Calculated properties

formula & symmetry & system & theory & remark & result \\
\hline
AuTlI$_{4}$ (gold thallium iodide) & C2/m, no. 12 & at p = 2 GPa & DFT-PBEsol & - & atomic volume 34 A^3/atom \\
CdHgTiSe$_{4}$ (cadmium mercury titanium selenide) & I-4, no. 82 & - & DFT-PBEsol & doubtful: two programs disagree under PBEsol & hole conductivity effective mass (directional harmonic mean) 0.607 m_e \\
intermetallic Pt$_{2}$PdFe$_{9}$ & P4/mmm, no. 123 & -0.5% [001] uniaxial strain & DFT-PBEsol & - & atomic volume 12 A^3/atom \\
ordered Cd$_{0.125}$Zn$_{0.875}$ & Fm-3m, no. 225 & - & GAM & - & mean density of states in a window of roughly ±0.2 eV centred on E$_{F}$ 0.343 states/eV per atom \\
intermetallic NiAg & Pmma, no. 51 & collinear AFM, moments changing sign from one (010) plane to the next & optB88-vdW & doubtful: it includes the strain energy of another functional's geometry & energy with respect to the ferromagnetically initialized state 3.13 meV per Ni atom \\
C10HgMn2O10 & P-1 & at 3 GPa & sX-LDA & - & calculated direct gap E$_{g}$,dir 3.384 eV \\
intermetallic Al$_{2}$Ru & P4/mmm, no. 123 & - & SevenNet-0 (machine-learned potential) & - & atomic volume 17 A^3/atom \\
InB$_{4}$P$_{4}$Sb & Imm2, no. 44 & - & MACE-MPA-0 (machine-learned potential) & - & Voigt–Reuss–Hill shear modulus 34.68 GPa; isotropic Young's modulus in the Voigt–Reuss–Hill (VRH) scheme 94.26 GPa; Hill-averaged Poisson ratio 0.359; empirical Vickers hardness estimate 5.236 GPa; v$_{L}$ (polycrystal) 6.004 km s⁻¹; transverse sound velocity v$_{t}$ of the polycrystalline aggregate 2.815 km s⁻¹ \\
ordered Hf$_{0.25}$Ti$_{0.75}$Si & Pmmm, no. 47 & -3% uniaxial deformation along [100], cell otherwise fixed & DFT-PBEsol & - & elastic strain energy 10.03 meV per atom; tension-positive uniaxial stress -7.056 GPa \\
CsBiSSe & R3m, no. 160 & +1.6% biaxial strain in (0001), no Poisson relaxation & r²SCAN+SOC & - & m$_{e}$* 0.25 m_e \\
BaCu$_{2}$O$_{3}$ (barium copper oxide) & Cmmm, no. 65 & - & DFT-PBEsol & doubtful & density ρ 5.871 g/cc \\
AgCd2InS4 & I-42m & - & PET-MAD-S 1.6+D3(BJ) (machine-learned potential) & - & elastic stiffness coefficient c$_{44}$ 18.11 GPa; Hill-averaged Poisson ratio 0.405; v$_{L}$ (polycrystal) 3.946 km s⁻¹; transverse sound velocity v$_{t}$ of the polycrystalline aggregate 1.578 km s⁻¹; Θ$_{D}$ (elastic) 183.0 K \\
FrLiHgSe$_{2}$ (francium lithium mercury selenide) & I-4m2, no. 119 & - & DFT-PBEsol & - & hole conductivity effective mass (directional harmonic mean) 0.295 m_e; Voigt–Reuss–Hill shear modulus 15.01 GPa; isotropic Young's modulus in the Voigt–Reuss–Hill (VRH) scheme 37.58 GPa; elastic stiffness coefficient c$_{11}$ 54.45 GPa; elastic stiffness coefficient c$_{12}$ 10.47 GPa \\
Zr4Co3NiSi4 & I-42m & +0.5% biaxial strain in the (001) plane & DFT-r2SCAN & - & mean density of states in a window of roughly ±0.4 eV centred on E$_{F}$ 0.811 states/eV per atom; spin polarization ratio near the Fermi energy -46.29 %; highest spin magnetic moment among all atomic sites 0.813 μB \\
intermetallic ScRuAl$_{5}$ & P4/mmm, no. 123 & - & PET-OMat-S (machine-learned potential) & - & lowest q = 0 optical phonon frequency ν$_{opt}$ (minus sign if imaginary) 158.0 cm-1 \\
SnWS2Se2 & Pm & at 4 GPa & r²SCAN+SOC & - & mean density of states in a window of roughly ±0.2 eV centred on E$_{F}$ 0.235 states/eV per atom \\
Au4Ag2Cd3 & C2/m & -2.4% biaxial strain in the (010) plane & MACE-MPA-0 (machine-learned potential) & - & elastic strain energy 6.375 meV per atom; average of the two in-plane principal stresses (tension taken as positive) -1.932 GPa \\
C$_{4}$H$_{3}$OsO$_{4}$P & Cc, no. 9 & - & rVV10 & - & enthalpy of formation -0.6 eV/atom \\
Pb$_{2}$SnS$_{3}$ (lead tin sulfide) & Pmmn, no. 59 & +1% (001) biaxial strain & sX-LDA & - & calculated direct gap E$_{g}$,dir 0.913 eV \\
TaPtSe$_{3}$Te & Cm, no. 8 & - & r²SCAN+D3(BJ) & - & mean density of states in a window of roughly ±0.2 eV centred on E$_{F}$ 0.553 states/eV per atom \\
MgHg7S4Se4 & P3m1 & - & DFT-PBEsol & - & calculated band gap 0.0 eV \\
Cs2NaNbOBr5 & I4mm & - & DFT (LDA) & doubtful: the average over energy may be far from the value at the Fermi level itself, and can even change the other way & mean density of states in a window of roughly ±0.2 eV centred on E$_{F}$ 0.474 states/eV per atom \\
Pr$_{2}$O$_{3}$ (praseodymium(III) oxide) & P-3m1, no. 164 & - & DFT-PBEsol & - & mean density of states in a window of roughly ±0.2 eV centred on E$_{F}$ 2.253 states/eV per atom; spin polarization ratio near the Fermi energy 100 %; highest spin magnetic moment among all atomic sites 1.857 μB \\
Mg$_{2}$PbSnSe$_{4}$ (magnesium lead tin selenide) & P2/m, no. 10 & - & TPSS & doubtful & m$_{e}$* 0.25 m_e \\
intermetallic MgCo$_{2}$ & Fd-3m, no. 227 & - & EAM (force field) & - & v$_{L}$ (polycrystal) 6.056 km s⁻¹; transverse sound velocity v$_{t}$ of the polycrystalline aggregate 3.057 km s⁻¹; Θ$_{D}$ (elastic) 417.2 K \\
orthorhombic CHN & Imm2 & - & r²SCAN+D3(BJ) & - & enthalpy of formation 0.3 eV/atom \\
TiMnCrO$_{6}$ (titanium manganese chromium oxide) & P312, no. 149 & - & PBEsol+DMFT & not the ground state & highest long-lived on-site d-electron moment in the paramagnetic (PM) phase 2.858 μB; largest instantaneous d-shell magnetic moment 3.075 μB \\
CuAl2SbSe2 & I-4m2 & - & DFT-PBEsol & - & enthalpy of formation -0.4 eV/atom \\
RbVN$_{2}$ (rubidium vanadium nitride) & Fd-3m, no. 227 & - & PET-OMat-S+D3(BJ) (machine-learned potential) & - & Voigt–Reuss–Hill shear modulus 34.98 GPa; isotropic Young's modulus in the Voigt–Reuss–Hill (VRH) scheme 94.81 GPa; elastic stiffness coefficient c$_{11}$ 136.3 GPa; elastic stiffness coefficient c$_{12}$ 95.59 GPa; elastic stiffness coefficient c$_{44}$ 50.25 GPa; Hill-averaged Poisson ratio 0.355 \\
PbZnS$_{2}$ (lead zinc sulfide) & P3m1, no. 156 & at p = 2 GPa & DFT (LDA) & - & m$_{e}$* 0.41 m_e \\
ordered TiSi$_{0.75}$Ge$_{0.25}$ & P2/m, no. 10 & +4.5% uniaxial deformation along [100], cell otherwise fixed & PET-OMAD-S (machine-learned potential) & - & elastic strain energy 8.866 meV per atom; tension-positive uniaxial stress 4.554 GPa \\
AgNiS2 & P63/mmc & +1.5% biaxial strain in the (0001) plane & DFT-r2SCAN & - & atomic volume 18 A^3/atom \\